DFT results

tetragonal NaRb8 (I4/mmm, tetragonal) by r²SCAN+rVV10 → elastic shear modulus 1 GPa, elastic modulus 3 GPa
TlCaI3 (Cmcm) by r²SCAN → atomic volume 40 Å³/atom
trigonal Ir2ThO6 (P-31m, trigonal) by r²SCAN → ρ 10.03 g cm⁻³, energy relative to competing phases 208 meV/atom, cohesive energy of the solid 5.96 eV atom⁻¹, DOS(EF) 0.57 per eV per atom
triclinic La5C2Br9 (P-1, triclinic) by r²SCAN (remark: with most of the surface rearranged) → elongation of the crystal's equilibrium form 1.16, Wulff shape flatness 1.24, percentage of total facet area from the dominant form in the equilibrium morphology 28 %, area-weighted mean surface energy from the Wulff construction 0.274 J/m², E_f of a 5 nm nanoparticle -1.867 eV atom⁻¹, sphericity of the Wulff shape 0.90
τ-Co20Ti3B6, compare: mixture by PBEsol → V_PBEsol 9.57 Å³/atom, energy of formation ΔEf (GGA-PBEsol) -0.391 eV atom⁻¹, PBEsol max. site moment 1.02 μB
Nb3Ga2 (P4/mbm) by r²SCAN+rVV10 → bulk elastic modulus 183 GPa
YAl7V24O72 (P-1) by r²SCAN → theoretical electronic band gap 2.8 eV
monoclinic BiAgBr4 (P2/m, monoclinic) by r²SCAN+rVV10 → ρ 5.67 g cm⁻³, energy relative to competing phases 16 meV/atom, cohesive energy of the solid 2.61 eV atom⁻¹
sulvanite NbCu3Te4 (P-43m, cubic), gap: HSE06, wavelength: 589, thickness: 500 by r²SCAN+rVV10 → theoretical Kane parameter Ep for the transition across the lowest direct bandgap 0.00 eV
rhombohedral In3Li8 (R-3m, rhombohedral) by r²SCAN → ΔEf -0.3 eV atom⁻¹
hexagonal ordered Hf0.25Ti0.75 (P6/mmm, hexagonal), (0001) facet by r²SCAN+rVV10 → surface energy 2.4 J/m²
monoclinic GdK3Br6 (C2, monoclinic) by HSE06 → theoretical smallest direct band-gap energy Eg,dir 5.60 eV
BaTa2O6 (P-31m) by r²SCAN+rVV10 → ρ 7.12 g cm⁻³, energy relative to competing phases 35 meV/atom, cohesive energy of the solid 7.30 eV atom⁻¹ [experiment: BaTa2O6 (hexagonal, P6/mmm): density = 7.65 g/cm³ (experimental density)]
trigonal MgAg2Te2 (P-3m1, trigonal) by r²SCAN+rVV10 → bulk elastic modulus 56 GPa
TaSn2 (Fddd) by PBEsol → net magnetic moment μ 0.0 μB/atom
monoclinic LaSbO4 (lanthanum orthoantimonate) (P2_1/c, monoclinic), (100) facet by r²SCAN → r2SCAN E_ads(NH3, molecular) -0.83 eV
tetragonal Be16Ge8Si7CP32 (I-4, tetragonal) by r²SCANh → theoretical band gap in the presence of spin-orbit coupling 1.56 eV, ρ 2.99 g cm⁻³, energy relative to competing phases 37 meV/atom
TmMnGe (Pnma) by r²SCAN (remark: 4f moments left out) → maximum local moment m_max 3.81 μB, saturation magnetization 0.00 T, Fermi-level spin polarization magnitude 0.00 %, energy of the lowest non-ferromagnetic order relative to the ferromagnetic state -75 meV per magnetic atom
monoclinic In2Ag2GeS6 (Cc, monoclinic) by r²SCAN → net magnetic moment μ 0.0 μB/atom
α-AgSbS2 (C2/c), (110) surface by r²SCAN → surface energy 0.3 J/m²
orthorhombic Zr6O2N (Pnnm, orthorhombic), face: (1 0 0) by r²SCAN → γ_(100) for the most stable termination 1.71 J/m²
cubic VB (vanadium monoboride) (Fm-3m, cubic) by r²SCAN → ρ 5.27 g cm⁻³, cohesive energy of the solid 5.92 eV atom⁻¹, DOS(EF) 0.235 per eV per atom [experiment: VB (CrB type, Cmcm): density = 5.44 g/cm³ (pycnometry)]
monoclinic MoLaO4 (C2/c, monoclinic) by HSE06 → maximum local moment m_max 0.45 μB, saturation magnetization 0.00 T, energy of the lowest non-ferromagnetic order relative to the ferromagnetic state -4 meV per magnetic atom
Fe3Te3O9(TeO3) (P21/c) by r²SCAN+U → ρ 5.63 g cm⁻³, energy relative to competing phases 9 meV/atom
tetragonal Pb2ZnCdAs4 (I-4, tetragonal) by r²SCAN+rVV10 → net magnetic moment μ 0.0 μB/atom
monoclinic GaZnAgSe3 (Cm, monoclinic) by r²SCAN → ΔEf -0.6 eV atom⁻¹
CrB-type NbB (Cmcm) by r²SCAN, Reuss's bound at 300 K → r2SCAN Reuss-averaged bulk modulus at 300 K 264.1 GPa
monoclinic MoZnSr2O6 (P2_1/c, monoclinic) by r²SCAN+rVV10 → ρ 5.84 g cm⁻³, energy relative to competing phases -13 meV/atom, cohesive energy of the solid 5.52 eV atom⁻¹
CdSnSbAs (Cc) by r²SCAN+rVV10 → ΔEf -0.1 eV atom⁻¹
Zr2GaSb3 (P-4m2), (110) surface by r²SCAN → surface energy 1.1 J/m²
cubic Au16Y15Sr (Fm-3m, cubic) by r²SCAN → atomic volume 23 Å³/atom
tetragonal BiOS (I4/mmm, tetragonal), (112) facet by r²SCAN+rVV10 → surface energy 0.7 J/m²